First-principles data

We ran rev-vdW-DF2 on r2SCAN+rVV10 geometries on the reaction Si-F + NH3 → Si-NH2 + HF of one molecule with one Si-F bond in Si36F8O68 model of FSG (SiOF) containing 7 atom % F (mean value for 3 representative bonds) (remark: the same calculation in r2SCAN+rVV10 missed its lab check on reaction energies; the glass is a bond-switching model) and found that its reaction energy (from the free gas and the empty glass, with the by-product removed to the gas, negative if favourable) is 0.70 eV.
When the gas-phase MoOF4 + BH3 ligand-exchange product complex before dissociation into MoH(O)F3 and BH2F (singlet state) is calculated with ωB97X-D3(BJ), the Mo-F distance (bond that the reaction breaks) is 2.27 Å, the Mo-F Mayer bond order (bond that the reaction breaks) is 0.22, the B-H distance (bond that the reaction breaks) is 1.45 Å, the B-H Mayer bond order (bond that the reaction breaks) is 0.36, the Mo-H distance (bond that the reaction forms) is 1.81 Å and the Mo-H Mayer bond order (bond that the reaction forms) is 0.57.
We ran RPBE + transition-state theory with r2SCAN vibrations on a single vacancy at the (110) surface of face-centered cubic aluminum (unreconstructed surface) (remark: the same calculation in r2SCAN missed its lab check on pure metals' adatoms; this ideal face wouldn't be stable in equilibrium) and found that its log10 of the defect's own diffusion coefficient in cm²/s at 300 °C (across [-110]) is -5.8.
We ran a collision-limit estimate on r2SCAN-D4//PBE0-D3(BJ) on the gas-phase reaction SnMe3(hfac) → SnMe3 + hfac (hfac: hexafluoroacetylacetonato) (remark: not checked against measurements) and found that its log10 of an upper bound on the high-pressure rate constant in s⁻¹ (200 °C) is -18.1, its log10 of an upper bound on the high-pressure rate constant in s⁻¹ (300 °C) is -11.4 and its log10 of an upper bound on the high-pressure rate constant in s⁻¹ (400 °C) is -6.7.
We ran LAK on r2SCAN geometries on an O atom (bonded to 2 In, 1 Ga and 1 Zn at 1.83 to 2.49 Å) in amorphous phase of In-Ga-Zn-O with 3:1:2 cation stoichiometry (undefected host, quenched structure no. 3) (remark: such values missed their lab check; a learned potential made the glass) and found that its quadrupole coupling C_Q of ¹⁷O is 3.33 MHz.
When the reaction AlH2(Cp)* → AlH2* + (Cp)* on Al/Ir-terminated IrAl(110) is calculated with rev-vdW-DF2 (remark: this method puts whole depositions too far uphill; a bond is so stretched that an adsorbate may be little more than its pieces), the reaction energy (each species adsorbed separately) is 0.25 eV.
We ran DFT-HSE06 on a complex of zinc substituting for aluminum and an aluminum vacancy in sapphire (Al2O3) (lowest-energy structure on the migration pathway) (remark: the pair may not be bound; a rival form or path lies close; not checked against measurements) and found that its lowest principal value of the elastic dipole (positive if it expands the crystal) (charge -4, Fermi level at the valence band top) is 2.7 eV, its middle principal value of the elastic dipole (positive if it expands the crystal) (charge -4, Fermi level at the valence band top) is 31.6 eV and its highest principal value of the elastic dipole (positive if it expands the crystal) (charge -4, Fermi level at the valence band top) is 34.2 eV.
When Si-terminated PtSi(011) slab (axes b < a < c) carrying adsorbed CHCHCHCHCH is calculated with r2SCAN+rVV10//rev-vdW-DF2 (remark: the same calculation in rev-vdW-DF2 missed its lab check), the formation energy (against CH4(g) and H2(g)) is 5.51 eV.
We ran DD-PBE0 on HSE06 geometries on sodium substituting for hafnium in monoclinic HfO2 (charge -2, spin 1/2, about C1 symmetry, nucleus: Na with 7 O at 2.20 to 2.45 Å, part of the defect, 2.36 Å from the atom with the most spin) (remark: this charge is never the stable one; the isotropic part lacks core polarization) and found that its isotropic ²³Na hyperfine coupling a is 3.72 MHz and its axial ²³Na hyperfine coupling b (A∥ = a + 2b) is 3.38 MHz.
We ran ωB97M-V//ωB97X-D3(BJ) on the gas-phase dissociation GeCl2(PMe3)⁻ → GeCl2⁻ + PMe3 (remark: not checked against measurements) and found that its dissociation energy at 0 K is 0.25 eV.
When an isolated Ir adatom at an Mg-alloyed B-type step edge on Ir(111) (Mg in alternate edge sites) is calculated with transition-state theory on PBEsol with r2SCAN+rVV10's prefactor (remark: the same calculation in r2SCAN+rVV10 missed its lab check on barriers; the adatom is metastable, as it's lower once it enters or rearranges the surface; the added element's arrangement is assumed), the rate per path of descending the step by a hop (25 °C) is 6.8e-11 s⁻¹, the rate per path of descending the step by a hop (100 °C) is 2.3e-06 s⁻¹, the rate per path of descending the step by a hop (250 °C) is 0.35 s⁻¹ and the rate per path of descending the step by a hop (400 °C) is 250 s⁻¹.
When a freestanding (112) thin film (t = 1.74 nm) of tetragonal P1 Ta1 (space group #109) (16-atomic-layer slab, asymmetrically terminated, topmost layer Ta, 300 K, J ∥ [1-10]) is calculated with RPBE on rescaled r2SCAN geometries (remark: not checked against measurements; functionals differ widely on its moments), the ballistic conductance per width (Fermi level shifted by -0.2 eV) is 2.65 G₀/nm, the ballistic conductance per width (Fermi level shifted by -0.1 eV) is 3.68 G₀/nm, the ballistic conductance per width (Fermi level shifted by +0.1 eV) is 3.27 G₀/nm and the ballistic conductance per width (Fermi level shifted by +0.2 eV) is 3.40 G₀/nm.
We ran HSE06 + Boltzmann transport with a constant relaxation time on orthorhombic Ga3 Zr2 (space group #43) (r2SCAN-relaxed structure, c < a < b) (remark: the same calculation in r2SCAN missed its lab check on Hall coefficients for a constant mean free path) and found that its ordinary weak-field Hall coefficient at 295 K (negative if electron-like) (field along a) is 1.54 ×10⁻¹⁰ m³/C, its ordinary weak-field Hall coefficient at 295 K (negative if electron-like) (field along b) is 0.360 ×10⁻¹⁰ m³/C, its ordinary weak-field Hall coefficient at 295 K (negative if electron-like) (field along c) is 5.92 ×10⁻¹⁰ m³/C and its ordinary weak-field Hall coefficient at 295 K (negative if electron-like) (averaged over directions) is 2.61 ×10⁻¹⁰ m³/C.
We ran r2SCAN+rVV10 on La-doped polar orthorhombic HfO2 (Pca2₁) with La on 18.8% of cation sites and charge-compensating vacancies on 4.69% of O sites (0 GPa, Hf26La6O61 quasirandom supercell, single configuration, single domain, 1-axis on the long axis, 3-axis on the polarization vector as defined from cubic fluorite) (remark: not checked against measurements; the polar phase is strongly distorted) and found that its piezoelectric constant d33 is -1.6 pm/V, its piezoelectric constant d31 is -2.3 pm/V, its piezoelectric constant d32 is -0.6 pm/V, its piezoelectric constant d15 is 1.7 pm/V, its piezoelectric constant d24 is 4.9 pm/V and its piezoelectric constant d33,f of a clamped film (along c) is -2.57 pm/V.
We ran RPBE//r2SCAN+rVV10 on the reaction O-Sn(NMe2)3* + H2O → O-Sn(NMe2)2(OH)* + HNMe2 (co-reactant's ligand exchange; following O-H* + Sn(NMe2)4 → O-Sn(NMe2)3* + HNMe2; the grafted Sn is bonded to one O of the surface) on α-cristobalite SiO2(101) surface with a single-silanol density of 4.9 nm⁻² (1.63 nm² surface cell) (remark: r2SCAN+rVV10 missed its lab check on barriers; a barrierless path may exist; a lower path may exist) and found that its activation barrier (from the adsorbed state) is 0.48 eV, its transition-state energy (relative to the separated reactants) is 0.14 eV, its reverse barrier (from the adsorbed products) is 0.35 eV and its overall barrier (largest rise from any state to a later one, desorption included) is 0.48 eV.
We ran HSE06 (relaxed in HSE06) + transition-state theory with r2SCAN prefactors on H interstitial in amorphous Ga-Zn-O (Ga:Zn = 1:1) (mean across samples) (remark: a learned potential made the glass; the activation energy is too high, to judge by measurements) and found that its activation energy of the defect's diffusivity (charge +1, 100 to 400 °C) is 1.19 eV.